Simulation summary

Compound	Symmetry	Case	Functional	Result
RbKAu5	R-3m	-	DFT-r2SCAN	magnetic moment 0.0 μB per atom
Rb2LiScCl6	Fm-3m	-	r²SCAN+rVV10	volume 25 Å³ per atom
Mn2FeO2(AsO4)	P-1	-	r²SCAN+U	magnetic moment 0.5 μB per atom
YCo2Si2	I4/mmm	NM calculation	DFT-r2SCAN	shear modulus 109 GPa